First-principles data

Ba$_{3}$B$_{2}$N$_{4}$ (space group P2$_{1}$2$_{1}$2$_{1}$, #19), wavelength: 355, thickness: 2000, diameter: 50, bias: 3, gap: HSE06, bands: semilocal, hole mobility: 3
functional: a device simulation on DFT inputs
remark: with an input set by hand
photodiode hole mobility μ$_{h}$: 3.0 cm² V⁻¹ s⁻¹

ilmenite-type MgSnO$_{3}$, wavelength: 213, thickness: 1200, diameter: 40, bias: 3, gap: HSE06, bands: semilocal, electron mobility: 85
functional: AMSET (on r²SCAN's bands)
remark: with an input set by hand
photodiode hole mobility μ$_{h}$: 8.8 cm² V⁻¹ s⁻¹

HgIn$_{2}$O$_{4}$ (space group Fd$\bar{3}$m, #227), wavelength: 610, thickness: 2000, diameter: 50, bias: 3, gap: HSE06, bands: semilocal, hole mobility: 20
functional: a device simulation on DFT inputs
remark: with an input set by hand
photodiode hole mobility μ$_{h}$: 20.0 cm² V⁻¹ s⁻¹

sapphire (Al$_{2}$O$_{3}$), wavelength: 193, thickness: 2000, diameter: 80, bias: 5, gap: HSE06, bands: semilocal, hole mobility: 3
functional: a device simulation on DFT inputs
remark: with an input set by hand
photodiode hole mobility μ$_{h}$: 3.0 cm² V⁻¹ s⁻¹